Calculations on the reaction Si-O + H2O → Si-OH + H-O of one molecule with one Si-O bond in fluorosilicate glass (SiOF) with 7 atomic percent fluorine (model composition Si₃₆F₈O₆₈) (attack at Si 4-fold coordinated by O, leaving O 2-fold coordinated by Si with a 123° bond angle, one 1.63 Å bond chosen for low TS and product energies) with PBE0-D3(BJ) on r2SCAN+rVV10 geometries (remark: the same calculation in r2SCAN+rVV10 missed its lab check on reaction energies; the glass is a bond-switching model) yield an energy of reaction from the separated gas molecule and glass, negative when energetically favored of -0.37 eV.
With r²SCAN, we obtain for an O atom (bonded to 2 In, 1 Ga and 1 Zn; 2.93 Å from the defect) at an O vacancy (charge +2; the missing O was bonded to 2 In and 1 Zn; nearest metals Zn at 2.0 Å, In at 2.3 Å, In at 2.6 Å, Ga at 3.2 Å and Zn at 3.3 Å) in amorphous In-Ga-Zn oxide (In:Ga:Zn = 3:1:2) (remark: such values missed their lab check; a learned potential made the glass; the sign means little, as η is near 1) a nuclear quadrupole coupling constant C_Q of ¹⁷O of -2.42 MHz and an asymmetry η_Q of the quadrupole coupling tensor of 0.98.
Calculations on the gas-phase dissociative electron attachment e⁻ + GeHMe → GeMe + H⁻ with PBE0-D3(BJ)//ωB97X-D3(BJ) (remark: not checked against measurements) yield a thermochemical threshold E_th(0 K) of 2.20 eV.
Calculations on an interstitial H atom in wurtzite ZnO (q = +1, without phonon-carrier scattering, orientational average) with HSE06 (partly with r2SCAN force constants) + T-matrix and Boltzmann transport (remark: the same calculation in r2SCAN missed its lab check on dopants that give free carriers; the defect's scattering is probably a little low; rough, as an atom is too loosely held to be harmonic) yield a number density of defects degrading the 300 K lattice thermal conductivity by 10% of 7.4e+18 per cm³ and a number density of defects degrading the 300 K lattice thermal conductivity by 50% of 1.7e+20 per cm³.